Crystal & Symmetry & observed & Method & Formation energy [eV atom⁻¹] \\
\hline
triclinic Cu3O4 & #2 & - & r²SCAN & -0.60 \\
LSO (LSO) & - & - & r2SCAN+rVV10 & -3.67 \\
Ca3Ag8BeV16O48 & P1 & - & r2SCANh & -2.28 \\
CsCl-type RuSi & Pm-3m & RuSi (phase not stated): formation enthalpy -84.5 kJ/mol (298 K) & r2SCAN+rVV10 & -0.67 \\
Nd3Au3Sb4 & I-43d & - & r²SCAN & -1.01 \\
monoclinic GdSb12As11Te36 & #8 & - & r2SCAN+rVV10 & -0.11 \\
orthorhombic Fr2O (francium oxide) & #62 & - & r2SCAN+rVV10 & -1.09 \\
cubic SrInNb2O6 & #225 & - & r²SCAN & -2.66 \\